First-principles data

compound, system, theory, remark, isotropic hyperfine parameter a(⁶⁹Ga) [MHz], axial hyperfine coupling constant b of ⁶⁹Ga (with A∥ = a + 2b) [MHz]
gallium mononitride (GaN), "Ge substitutional on Ga next to a N interstitial, charge +1, spin 1/2, about C1 symmetry, nucleus: Ga with 4 N at 1.93 to 1.95 Å, 4.54 Å from the atom with the most spin", DD-PBE0 on HSE06 geometries, the isotropic part lacks core polarization, 16.0, 2.40